We ran r²SCAN on Yb2AlTaO6 [Fm-3m] and found that its formation energy is -3.26 eV/atom.

When TaPdAl [P-62c] is calculated with r²SCAN, the formation energy is -0.39 eV/atom.

When Ag$_{2}$GaAlTe$_{4}$ [I-4] is calculated with r²SCAN+rVV10, the formation energy is -0.35 eV/atom.

When Ni2BeGe2 [Pnma] is calculated with r²SCAN, the formation energy is -0.16 eV/atom.

When LuNiP [F-43m] is calculated with r²SCAN, the formation energy is -1.04 eV/atom.

We ran r²SCAN+rVV10 on vanadium(IV) fluoride [Pmna] and found that its formation energy is -3.12 eV/atom. Experiment gives VF4 (P21/c) a formation enthalpy of -335.4 kcal/mol (298 K).

We ran r²SCAN on CaOs$_{2}$O$_{6}$ [P-31m] and found that its formation energy is -1.66 eV/atom.

We ran r²SCAN on La$_{2}$Fe$_{2}$As$_{3}$ [P2/c] and found that its formation energy is -1.00 eV/atom.

When V$_{3}$N$_{2}$ [I4/mmm] is calculated with GGA-PBE, the formation energy is -0.89 eV/atom.

When Sn(TeO$_{3}$)$_{2}$ [P2$_{1}$/c] is calculated with GGA-PBE, the formation energy is -1.20 eV/atom.

We ran r²SCAN+rVV10 on lanthanum monoiodide [P-6m2] and found that its formation energy is -1.25 eV/atom.

When kesterite-type Ag$_{2}$ZnGeSe$_{4}$ is calculated with r²SCAN+rVV10, the formation energy is -0.37 eV/atom.

We ran GGA-PBE on CdFe$_{2}$SiO$_{6}$ [P-1] and found that its formation energy is -1.66 eV/atom.

When NaLiFe$_{2}$O$_{4}$ [Cm] is calculated with r²SCAN+U, the formation energy is -1.83 eV/atom.

When Cr4Sb3AsO16 [Fmmm] is calculated with r²SCAN+U, the formation energy is -1.93 eV/atom.

We ran HSE on Sr2MgF6 [I4/mmm] and found that its formation energy is -3.87 eV/atom.